* KRb5Ag2Br4 [C2/m], -2.25% uniaxial strain along [100]: hybrid DFT (HSE06) maximum first-shell Rb–neighbour separation r_max 3.654 angstrom, ⟨ε⊥⟩ 0.708 %
* RbRuS2 [No. 15], at 6 GPa: DFT (r2SCAN) maximum first-shell Rb–neighbour separation r_max 3.294 angstrom, change in cell volume -15.60 %
* ordered RbTe0.75Se0.25 [No. 6], +1.5% biaxial strain in the (001) plane: hybrid DFT (HSE06) maximum first-shell Rb–neighbour separation r_max 4.385 angstrom, strain along the (001) plane normal -1.080 %
* RbAlP [No. 12], +1.6% uniaxial strain along [010]: hybrid DFT (HSE06) maximum first-shell Rb–neighbour separation r_max 4.019 angstrom, ⟨ε⊥⟩ -0.291 %
* RbSc5Te4Se4 [No. 8], +1.2% biaxial strain in the (001) plane: DFT (r2SCAN) maximum first-shell Rb–neighbour separation r_max 4.311 angstrom, strain along the (001) plane normal -0.853 %